Computed values

DFT-r2SCAN predicts that tetragonal Fe2B (I4/mcm) has a total magnetic moment per atom of 1.5 μB per atom. Experimentally, it has a saturation moment per atom of 1.28 μB (Al2Cu type, bulk magnetic measurements).
DFT-HSE06 predicts that Zn2GaCr3Se8 (R-3m) has a total magnetic moment per atom of 0.0 μB per atom.
rev-vdW-DF2 predicts that orthorhombic Bi₂S₃ has a total magnetic moment per atom of 0.0 μB per atom.
DFT-r2SCAN predicts that orthorhombic NiCaC₂ (Amm2) has a total magnetic moment per atom of 0.0 μB per atom.
DFT-r2SCAN predicts that tetragonal Ga₁₁ZnZrHf₃ (P4mm) has a total magnetic moment per atom of 0.0 μB per atom.
r2SCAN+U predicts that Sr2CuTeO6 (I4/m) has a total magnetic moment per atom of 0.0 μB per atom.
DFT-r2SCAN gives orthorhombic CdCu₂SiTeS₃ (Pmn2₁) a total magnetic moment per atom of 0.0 μB per atom.
DFT-r2SCAN gives Th3P4-type La₃Se₄ a total magnetic moment per atom of 0.0 μB per atom.
DFT-r2SCAN gives tetragonal RuNb₄Ta₄ (I4/mmm) a total magnetic moment per atom of 0.0 μB per atom.
DFT-HSE06 predicts that orthorhombic Mo₂LiO₄ (Imm2) has a total magnetic moment per atom of 0.1 μB per atom.
DFT-r2SCAN predicts that orthorhombic Co₂Ge (Pnma) has a total magnetic moment per atom of 0.6 μB per atom.
r2SCAN+rVV10 predicts that orthorhombic Ac₂Ge₂Te (Cmmm) has a total magnetic moment per atom of 0.0 μB per atom.
DFT-r2SCAN predicts that tetragonal La₅Sb₄S (I4/m) has a total magnetic moment per atom of 0.0 μB per atom.
r2SCAN+rVV10 gives Ti5Te4 (I4/m) a total magnetic moment per atom of 0.0 μB per atom.
DFT-r2SCAN gives HoTa2N4 (Cmcm) (remark: 4f moments left out) a total magnetic moment per atom of 0.0 μB per atom.
DFT-r2SCAN gives monoclinic Nb₅TaC₆ (C2/m) a total magnetic moment per atom of 0.0 μB per atom.